DFT results

Q: What does PET-OMAD-S (machine-learned potential) give for Sb2AsPO10 (C2, monoclinic) (-1.5% [001] uniaxial strain)?
A: The average volume per atom is 13.0 Å³ per atom.

Task: estimate the PBEsol result for ordered Sn0.5Ge0.5S2 (I-4, tetragonal).
Answer: average volume per atom 25.4 Å³ per atom

Q: What does PBE give for TmNiPb (Pnma)?
A: The average volume per atom is 20.8 Å³ per atom.

Task: estimate the GFN1-xTB (tight binding) result for ordered Ge0.25Si0.75 (Fmm2, orthorhombic).
Answer: average volume per atom 23.7 Å³ per atom

Q: What does PET-OMat-S (machine-learned potential) give for PtSb4 (Ccce, orthorhombic)?
A: The average volume per atom is 25.6 Å³ per atom.

Task: estimate the PBE result for ilmenite-type zinc metagermanate (R-3, rhombohedral) (-0.5% isotropic strain within the (10-10) plane).
Answer: average volume per atom 10.2 Å³ per atom

Task: estimate the LAK result for ordered Si0.5Sn0.5 (R3m, rhombohedral) (-0.75% [11-20] uniaxial strain).
Answer: average volume per atom 28.2 Å³ per atom

Task: estimate the GFN1-xTB (tight binding) result for ordered Hf0.25Ti0.75N (Cmmm, orthorhombic) (-1% isotropic strain within the (001) plane).
Answer: average volume per atom 9.2 Å³ per atom

Q: What does PBEsol give for GeSi2N4 (Cc, monoclinic) (-1% isotropic strain within the (001) plane)?
A: The average volume per atom is 10.1 Å³ per atom.

Q: What does PBE give for TiC3O8 (Cmmm, orthorhombic) (remark: doubtful: it relaxed to a cell whose proportions differ from the given one's by over 8%)?
A: The average volume per atom is 9.9 Å³ per atom.

Task: estimate the PBE+U result for EuBi2Al2O7 (R32).
Answer: average volume per atom 17.3 Å³ per atom

Task: estimate the PBE result for Pb2MoWO8 (I-4) (-2% uniaxial strain along [110]).
Answer: average volume per atom 15.7 Å³ per atom